{"compound": "non-crystalline Ga-Zn oxide of metal composition Ga:Zn = 1:2", "system": "Ga atom (bonded to 4 O; 2.10 Å from the defect) at an O vacancy (charge +2; the missing O was bonded to 1 Ga and 3 Zn; nearest metals Ga at 2.1 Å, Zn at 2.3 Å, Zn at 2.4 Å, Zn at 2.5 Å and Zn at 3.2 Å)", "method": "DFT-r2SCAN", "remark": "not checked against measurements; a learned potential made the glass; without the cell's charged background, about 0.2 eV higher per unit of positive charge; with the core hole its sign may differ", "Ga 1s BE shift (initial state only) vs. mean Ga BE of the defect-free film [eV]": 0.87, "change in the atom's initial-state Ga 1s binding energy on introducing the defect [eV]": 0.93}
{"compound": "non-crystalline Ga-Zn oxide of metal composition Ga:Zn = 1:1", "system": "Ga atom (neighbours O at 1.81, 1.82 and 1.93 Å; H at 1.65 Å; nearest metal Zn at 3.00 Å; 1.65 Å from the defect) at an O vacancy holding two H (charge +2; as one H on metal and a hydroxyl; the missing O was bonded to 1 Ga and 2 Zn; nearest metals Ga at 1.7 Å, Zn at 2.1 Å, Zn at 2.1 Å, Zn at 2.9 Å and Zn at 3.8 Å)", "method": "DFT-r2SCAN", "remark": "not checked against measurements; a learned potential made the glass; without the cell's charged background, about 0.2 eV higher per unit of positive charge; with the core hole its sign may differ", "Ga 1s BE shift (initial state only) vs. mean Ga BE of the defect-free film [eV]": 0.72, "change in the atom's initial-state Ga 1s binding energy on introducing the defect [eV]": 0.97}
{"compound": "amorphous Ga2O3 (a-Ga2O3)", "system": "Ga atom (bonded to 5 O; 3.92 Å from the defect) at interstitial H (charge -1; as a hydroxyl; nearest metals Ga at 2.4 Å, Ga at 2.5 Å, Ga at 2.7 Å, Ga at 2.9 Å and Ga at 3.2 Å)", "method": "DFT-r2SCAN", "remark": "not checked against measurements; a learned potential made the glass; metals trap two of the electrons; includes a lasting rearrangement of the glass; without the cell's charged background, about 0.2 eV higher per unit of positive charge; with the core hole its sign may differ", "Ga 1s BE shift (initial state only) vs. mean Ga BE of the defect-free film [eV]": -0.23, "change in the atom's initial-state Ga 1s binding energy on introducing the defect [eV]": 0.01}
{"compound": "amorphous In-Ga-Zn-O (In:Ga:Zn = 2:3:1)", "system": "Ga atom (bonded to 5 O; to 4 O without the defect; 2.77 Å from the defect) at an O vacancy holding two H (charge +2; as one H on metal and a hydroxyl; the missing O was bonded to 1 In and 2 Ga; nearest metals Ga at 1.9 Å, In at 1.9 Å, Ga at 3.1 Å, Ga at 3.2 Å and Ga at 3.6 Å)", "method": "DFT-r2SCAN", "remark": "not checked against measurements; a learned potential made the glass; includes a lasting rearrangement of the glass; without the cell's charged background, about 0.2 eV higher per unit of positive charge; with the core hole its sign may differ", "Ga 1s BE shift (initial state only) vs. mean Ga BE of the defect-free film [eV]": -0.23, "change in the atom's initial-state Ga 1s binding energy on introducing the defect [eV]": 0.05}
{"compound": "non-crystalline In-Ga oxide of metal composition In:Ga = 1:2", "system": "Ga atom (bonded to 4 O; 3.56 Å from the defect) at interstitial H (charge -1; as H on metal; nearest metals Ga at 1.5 Å, In at 2.7 Å, Ga at 2.8 Å, Ga at 3.5 Å and Ga at 3.6 Å)", "method": "DFT-r2SCAN", "remark": "not checked against measurements; a learned potential made the glass; usually not the lowest form at this charge; includes a lasting rearrangement of the glass; without the cell's charged background, about 0.2 eV higher per unit of positive charge; with the core hole its sign may differ", "Ga 1s BE shift (initial state only) vs. mean Ga BE of the defect-free film [eV]": -0.12, "change in the atom's initial-state Ga 1s binding energy on introducing the defect [eV]": -0.07}
{"compound": "non-crystalline Ga-Zn oxide of metal composition Ga:Zn = 2:1", "system": "Ga atom (bonded to 4 O; 3.10 Å from the defect) at interstitial H (charge -1; as H on metal; nearest metals Ga at 1.6 Å, Zn at 1.8 Å, Ga at 3.0 Å, Ga at 3.1 Å and Ga at 3.2 Å)", "method": "DFT-r2SCAN", "remark": "not checked against measurements; a learned potential made the glass; usually not the lowest form at this charge; includes a lasting rearrangement of the glass; without the cell's charged background, about 0.2 eV higher per unit of positive charge; with the core hole its sign may differ", "Ga 1s BE shift (initial state only) vs. mean Ga BE of the defect-free film [eV]": 0.08, "change in the atom's initial-state Ga 1s binding energy on introducing the defect [eV]": -0.03}
{"compound": "non-crystalline InGaZnO4 formed by cooling at 3 kelvin per picosecond", "system": "Ga atom (neighbours O at 1.82, 1.84, 1.88 and 1.88 Å; nearest metal Ga at 3.08 Å), quenched sample no. 6, free of defects", "method": "DFT-r2SCAN", "remark": "not checked against measurements; a learned potential made the glass", "Ga 1s BE shift (initial state only) vs. mean Ga BE of the defect-free film [eV]": 0.15}
{"compound": "non-crystalline Ga-Zn oxide of metal composition Ga:Zn = 5:1", "system": "Ga atom (with a share of the trapped electrons; neighbours O at 1.87, 1.88 and 1.90 Å; nearest metal Ga at 2.46 Å; 1.63 Å from the defect) at an O vacancy (charge 0; the missing O was bonded to 3 Ga; nearest metals Ga at 1.5 Å, Ga at 1.6 Å, Ga at 2.1 Å, Ga at 3.6 Å and Ga at 3.7 Å)", "method": "DFT-r2SCAN", "remark": "not checked against measurements; a learned potential made the glass; with the core hole its sign may differ", "Ga 1s BE shift (initial state only) vs. mean Ga BE of the defect-free film [eV]": 0.09, "change in the atom's initial-state Ga 1s binding energy on introducing the defect [eV]": 0.07}